GeIr$_2$Zn (Fm-3m) | PBEsol (remark: doubtful) | electron-phonon coupling constant λ 0.435
C$_2$N$_4$NbV$_5$ (Amm2) | r2SCAN | electron-phonon coupling constant λ 0.427 | electrons' mean free path at 300 K 5.346 nm
HfTaNbAl9 (Fmm2) | r2SCAN | electron-phonon coupling constant λ 0.170 | electrons' mean free path at 300 K 15.26 nm
Ag$_2$AlBaS$_4$ (I222) | r2SCAN (remark: doubtful) | electron-phonon coupling constant λ 0.920 | electrons' mean free path at 300 K 2.344 nm
GeHf$_2$ (I4/mcm), uniaxial strain ε = +4.5% along [100] | PBEsol | electron-phonon coupling constant λ 0.289 | electrons' mean free path at 300 K 8.499 nm
Ge$_3$MoSiW (Amm2) | r2SCAN | electron-phonon coupling constant λ 0.120 | electrons' mean free path at 300 K 27.34 nm
CaYZn2 (Fm-3m) | PBEsol | electron-phonon coupling constant λ 0.485 | electrons' mean free path at 300 K 4.961 nm
CuNb$_3$ (Cmmm), with the lattice vectors of Nb$_3$Pd | PBEsol | electron-phonon coupling constant λ 0.647 | electrons' mean free path at 300 K 4.266 nm
RuTa$_3$ (Immm) | r2SCAN | electron-phonon coupling constant λ 0.278 | electrons' mean free path at 300 K 12.27 nm
RuScZnZr (F-43m) | r2SCAN | electron-phonon coupling constant λ 0.604 | electrons' mean free path at 300 K 3.209 nm
C$_3$HfTa$_2$ (Immm), with the lattice vectors of Ta$_2$TiC$_3$ | PBEsol | electron-phonon coupling constant λ 0.500 | electrons' mean free path at 300 K 8.010 nm
dinickel silicide (Pmmn), with the lattice vectors of Ni$_2$Ge | PBEsol | electron-phonon coupling constant λ 0.233 | electrons' mean free path at 300 K 9.804 nm
GaLi$_3$ (Fm-3m), with the lattice vectors of Li$_3$Au | r2SCAN (remark: doubtful: two programs disagree under PBEsol) | electron-phonon coupling constant λ 0.596
Cu$_3$InY$_2$ (Cm) | r2SCAN | electron-phonon coupling constant λ 0.658 | electrons' mean free path at 300 K 3.394 nm
CNb$_3$ (Cmcm), with the lattice vectors of V$_3$C | r2SCAN | electron-phonon coupling constant λ 0.526 | electrons' mean free path at 300 K 6.542 nm
Ge$_2$NbSi$_4$Ti$_2$ (C222) | r2SCAN | electron-phonon coupling constant λ 0.267 | electrons' mean free path at 300 K 12.83 nm
Cu$_3$Pt$_2$ (C2/m) | r2SCAN | electron-phonon coupling constant λ 0.160 | electrons' mean free path at 300 K 18.84 nm
fcc platinum, (110) in-plane biaxial strain of +1%, no out-of-plane cell relaxation | PBEsol | electron-phonon coupling constant λ 0.570 | electrons' mean free path at 300 K 5.423 nm; vs experiment: unstrained Pt (Fm-3m): electron–phonon coupling constant = 0.6 (empirical, from tunnelling, Tc and specific heat)
Al$_2$Mo$_3$Nb$_3$ (Pmm2) | r2SCAN (remark: doubtful) | electron-phonon coupling constant λ 0.893 | electrons' mean free path at 300 K 1.467 nm
SiTa (Immm) | PBEsol | electron-phonon coupling constant λ 0.137 | electrons' mean free path at 300 K 18.19 nm
Rh$_5$W$_3$ (Amm2) | r2SCAN | electron-phonon coupling constant λ 0.456 | electrons' mean free path at 300 K 4.554 nm
NbRu$_7$ (Fmm2) | r2SCAN | electron-phonon coupling constant λ 0.652 | electrons' mean free path at 300 K 4.845 nm
ScNi2B2 (C2/c), on the lattice of YNi2B2 | r2SCAN | electron-phonon coupling constant λ 0.577 | electrons' mean free path at 300 K 2.842 nm
Ti4AgC2Sb (P-6m2) | PBEsol (remark: doubtful) | electron-phonon coupling constant λ 0.368